Simulation summary

compound, space group, case, method, remark, result
amorphous In-Ga-Zn oxide (In:Ga:Zn = 5:1:3), -, "Zn atom (bonded to 3 O; to 4 O without the defect; 1.70 Å from the defect) at an O vacancy with one H 3.0 Å away (charge -1; as H on metal; the missing O was bonded to 1 Ga and 2 Zn; the metals nearest to the vacant site are Ga at 1.6 Å, Zn at 1.7 Å, Zn at 2.0 Å, Zn at 3.0 Å and Zn at 3.2 Å)", LAK on r²SCAN geometries, "such values missed their lab check; a learned potential made the glass; it may ionize in a larger cell; metals trap two of the electrons, and in HSE06 such forms are almost never as stable as charge +1", quadrupole coupling C_Q of ⁶⁷Zn -10.5 MHz
Y2Si2O7 in the amorphous state, -, "one triplet O2 molecule, at one cell's bottleneck, in a ring of 2 Y, 3 Si and 5 O atoms, centred 1.28 Å from the nearest atom of the undisturbed glass, closest contact O to O 2.30 Å", rev-vdW-DF2 on r²SCAN+rVV10 geometries, "not checked against measurements; a learned potential made the glass; bonds of the glass change; the search can miss sites where the gas takes an electron or reacts; the gas is partly an ion, which semilocal DFT favours; a lower path may be missing", "barrier to permeation (highest point of the easiest path through the glass, relative to the free gas) 2.84 eV; barrier to diffusion (highest point of the easiest path through the glass, relative to the lowest site) 2.50 eV"
bare Ir(111), -, "ordered monolayer of the sulfonic acid C6H6O3S (R-SO3H → RSO3* + ½ H2, R = phenyl), 4.49 molecules per nm², 2 per cell", r²SCAN+rVV10 on rev-vdW-DF2 geometries, not checked against measurements, work function of the uncoated surface 5.64 eV
RhAl, Pm-3m, "Ta migration by the vacancy mechanism, on Rh's site, paired with a vacancy of Rh", DFT-r2SCAN, this method missed its lab check; an upper bound, activation energy of diffusion at a fixed vacancy concentration 3.53 eV
hexagonal vanadium aluminum carbide, P63/mmc, "K diffusing by the vacancy mechanism, on Al's site, paired with a vacancy of Al", PBEsol on r²SCAN geometries, not checked against measurements; activation energies built on it missed their lab check, migration barrier (within the (001) plane) 1.23 eV; top of the highest hop in which the guest moves (above the lowest guest-vacancy pair) 1.23 eV
fluorinated hexagonal (wurtzite) ZnO(10-10) with a surface F density of 11.9 nm⁻², -, "intact adsorbed MoO2Cl2, coverage 0.75 per nm²", r²SCAN on r²SCAN+rVV10 geometries, "the surface is metastable, as it has a lower form; partly dissociated, with a bond stretched by over 18%; at best metastable, as a reacted form is lower; a bond of the surface opens", shift of the vacuum level by the adsorbate (relative to the adsorbate-free surface) -0.17 eV
N vacancy with 2 H atoms added near the interface between Al2O3 and GaN(0001), -, "1.5 Å into the GaN from interface 1, the Ga face, (0001), of GaN against Al2O3", DFT-HSE06, one site in one model; the defect moves or rebonds away from this site; includes a wider rearrangement of the stack; the passivant doesn't stay bonded at the defect; its depth differs with its charge; not checked against measurements, binding energy (positive if bound) relative to 2 free H atoms (charge +3 before and after) 3.80 eV; binding energy (positive if bound) relative to 2 free H atoms (Fermi level at the VBM of GaN) 6.61 eV; binding energy (positive if bound) relative to 2 free H atoms (Fermi level at mid-gap of GaN) 3.80 eV
amorphous InGaO_x (In/Ga = 2/1), -, "O atom (bonded to 2 In and 1 Ga; 3.27 Å from the defect) at interstitial H (charge +1; as a hydroxyl; nearest metals In at 2.5 Å, In at 2.5 Å, In at 2.8 Å, In at 3.0 Å and In at 3.1 Å)", LAK on r²SCAN geometries, such values missed their lab check; a learned potential made the glass, quadrupole coupling C_Q of ¹⁷O 2.74 MHz
orthorhombic nickel monosilicide, Pnma, "defect pair of platinum and off-center oxygen, each replacing one nickel atom,, MnP type structure, 96-site supercell", DFT-r2SCAN, -, Pt-O distance (in the most stable configuration found) 3.42 Å
TiO2 cluster model Ti(OH)3-OTi(OH)3 in the intermediate state of its Ti–O bond-breaking reaction with HF in water, -, "6 further explicit waters, etchant at 1 mol/L, a path on which the metal first binds the new group; at this point: with the bond whole and a new group other than water on the metal", ωB97M-V/SMD//B3LYP-D4, -, Ti-O Wiberg bond order (bond to the leaving group) 0.93; intrinsic atomic orbital charge on the central Ti 1.52 e; intrinsic atomic orbital charge on the leaving O -0.72 e; Ti-F Wiberg bond order (new bond) 0.64
CoCp2 adsorbed on α-cristobalite SiO2(101) with 4.9 F per nm², -, "coverage 0.61 per nm², intact", RPBE-D3//r²SCAN+rVV10, not checked against measurements, adsorption energy (negative if bound) -0.39 eV
bare monoclinic HfO2(-111), -, "reacted SiMeCl3 (split into CH3Cl2Si (on Hf and O) and Cl (on Hf)), coverage 0.76 per nm²", r²SCAN on r²SCAN+rVV10 geometries, other products may be lower, shift of the vacuum level by the adsorbate (relative to the adsorbate-free surface) -0.33 eV
Si4O5N2/Si(001) stack, -, O atom (bonded to 2 Si at 1.63 to 1.65 Å with an angle of 168°; 5.4 Å from the defect's centre; 0.5 Å into the amorphous Si4O5N2 from the interface) at an N vacancy (charge -1; 1.6 Å into the amorphous Si4O5N2 from the interface) in a stack, r²SCAN ΔSCF on HSE06 geometries, atoms' shifts narrowly missed their lab check; one small model of the interface, core-level O 1s binding-energy shift (relative to the same atom without the defect) -0.26 eV
AlCl3 adsorbate on gamma-TiAl(110) (Al termination) precovered with F at 17.5 nm⁻², -, 1.37 nm² cell, rev-vdW-DF2, the surface itself rearranges; an adsorbed state may be short-lived; the layer has a lower arrangement that the search missed; the search may have missed a lower arrangement of the layer; may include a further rebuilding of the surface, net Bader charge on the adsorbate 0.06 e; work function change on adsorption 0.33 eV; highest harmonic wavenumber of the adsorbate 598 cm-1
"vacancy-compensated Sr-doped Pca2₁ Hf0.5Zr0.5O2, Sr on 6.25% of cation sites and vacancies on 3.12% of O sites", -, "clamped to the polar phase's (111) plane at +2% biaxial strain, in its own lowest orientation, one quasi-random Hf15Zr15Sr2O62 cell", DFT (LDA), not checked against measurements; the best-oriented polar phase is strongly distorted, energy relative to the polar Pca21 film -7.4 meV per formula unit
reaction W((CH3)3CN)2(N(CH3)2)2(g) → W(s) + 2 CH3C(CH2)CH3(g) + 2 C2H2(g) + 5 H2(g) + 2 N2(g), -, -, rev-vdW-DF2, "this method missed its lab check, putting depositions too far uphill", electronic reaction energy 8.86 eV; reaction free energy with each gas at 1 bar (200 °C) 0.61 eV; reaction free energy with each gas at 1 bar (300 °C) -0.80 eV; reaction free energy with each gas at 1 bar (400 °C) -2.22 eV
"HF-adsorbed β-Si3N4(0001) (rearranged, initially clean, 6.0 molecules/nm²)", -, 1.50 nm² cell, r²SCAN+rVV10, "a rebuilt layer, which a real surface needn't reach", mean Bader charge (added H bonded to 1 N) 0.43 e; mean H-N bond length (added H bonded to 1 N) 1.013 Å
amorphous In-Ga-Zn-O (In:Ga:Zn = 1:1:2), -, "In atom (neighbours O at 2.08, 2.11, 2.17, 2.18, 2.26 and 2.28 Å; nearest metal In at 3.09 Å; 2.71 Å from the defect) at interstitial H (charge +1; as a hydroxyl; nearest metals In at 2.7 Å, In at 2.8 Å, Zn at 2.9 Å, Zn at 2.9 Å and Ga at 3.1 Å)", HSE06 on r²SCAN geometries, "such values missed their lab check, which had only other elements; a learned potential made the glass", quadrupole coupling C_Q of ¹¹⁵In -107 MHz; field-gradient asymmetry η 0.53
amorphous Al2O3 surface with OH at an areal density of 7.2 nm⁻², -, "C atom (bonded to 3 H and C; one of 6 alike) of intact adsorbed Mo(NtBu)2(NMe2)2, coverage 0.45 per nm²", r²SCAN on r²SCAN+rVV10 geometries, "one small patch, and a learned potential made the glass; the surface is metastable, as it has a lower form; at best metastable, as a reacted form is lower; a bond of the surface opens", "Bader charge of C (ground state) 0.02 e; Bader charge of C (with the core hole, counting its charge) -1.09 e; adsorbate's gain of Bader electrons with the core hole (which overstates the charge transfer) 0.07; range of the initial-state C 1s shifts over the like atoms (highest less lowest) 0.52 eV"
"aqueous cleavage of the Si-O bond of Si(OH)-O at a corner of the cube Si8O12, whose other corners bear H (a cluster model of SiO2) by water (helped by H3PO4)", -, "3 further explicit waters, etchant at 1 mol/L, associative path", ωB97M-V/SMD//B3LYP-D4, this method missed its lab check, "Gibbs energy barrier at 25 °C (largest rise from the reactants or any minimum reached first) 96.0 kJ/mol; log10 of the Eyring rate per bond in s⁻¹ (25 °C, 1 mol/L of etchant) -4.0; log10 of the second-order Eyring rate constant per bond in L mol⁻¹ s⁻¹ (25 °C, dilute limit) -4.0"
reduced-density amorphous InGaZnO4 (ρ = 5.53 g cm⁻³), -, "O atom (neighbours In at 2.10 Å (which has 5 O), In at 2.17 Å (5 O), In at 2.26 Å (6 O), In at 2.35 Å (6 O); 2.31 Å from the defect) at an O vacancy (charge +2; the missing O was bonded to 2 In and 2 Ga; nearest metals In at 2.3 Å, Ga at 2.5 Å, In at 2.6 Å, Ga at 3.0 Å and Ga at 3.3 Å), 1 eV broadening, energy scale calibrated to ZnO's measured peak", LAK with a full core hole on r²SCAN geometries, not checked against measurements; a learned potential made the glass, peak cross-section of the O K-edge absorption (1st of 2 peaks) 1.09 Mb; peak cross-section of the O K-edge absorption (2nd of 2 peaks) 0.66 Mb
CoSi2, Fm-3m, "cleavage on the (211) plane, fluorite-type structure, cut between atomic planes 1.08 Å apart, with Co and Si outermost on both sides", r²SCAN+rVV10 on r²SCAN geometries, not checked against measurements, "relaxed work of separation (both faces together, in the 1×1 cell) 4.66 J/m²; rigid work of separation (both faces together, unrelaxed) 4.94 J/m²; peak traction (in rigid separation, estimated at r2SCAN's peak opening) 33.1 GPa"
"bare Si(100), with buckled dimers (p(2×2))", -, "one impact of a neutral 25 eV Ar atom, incident at 55° from the normal, on a line that passes 0.80 Å from Si at the top and 1.31 Å from Si 1.4 Å below the top, slab at 0 K, at the moment of the greatest force on the projectile", r²SCAN+rVV10 on r²SCAN geometries, "not checked against measurements; one trajectory, not a mean", potential energy (relative to the slab at rest and the projectile far away) 6.86 eV
pristine Ru(10-10), -, "ordered monolayer of the thiol C8H18S (R-SH → RS* + ½ H2, R = octyl)", rev-vdW-DF2, this kind of calculation missed its lab check, packing density with the lowest energy per molecule (out of 3.49 and 4.36) 4.36 molecules/nm²